First-principles data

Within hybrid DFT (HSE06), a carbon substitutional on oxygen (CO) in baddeleyite (ZrO2) (charge -1, spin 1/2, on the O site with 4 Zr at a mean 2.21 Å, about C1 symmetry, nucleus: Zr with 6 O at 2.07 to 2.32 Å and 1 C at 2.19 Å, 2.19 Å from the atom with the most spin) (remark: this charge is never the stable one; the isotropic part lacks core polarization) is found to have a ⁹¹Zr dipolar hyperfine term T (A∥ = a_iso + 2T) of -7.34 MHz.